Calculations on an isolated O$_2$ molecule on free-standing 1L h-BN with a 4-atom pore formed by removing one N and its three nearest neighbours, whose 6 rim atoms are each bonded to one H (bound by physisorption) with r2SCAN+rVV10 yield a centre-of-mass distance to the sheet's mid-plane of 2.29 Å, an in-plane distance from the molecule's centre of mass to the defect centre of 1.71 Å, an acute angle between the molecular axis and the sheet normal of 75 degrees, a Bader net charge Q$_{mol}$ on the molecule of -0.01 e, a closest O(molecule)···H(sheet) contact of 2.47 Å and a closest O(molecule)···B(sheet) contact of 3.25 Å.